First-principles data

Within ωB97X-D3(BJ), gaseous Mo(Si(OH)3)2(MeCp)(CO)(NO) is found to have a total dipole moment of 3.33 D.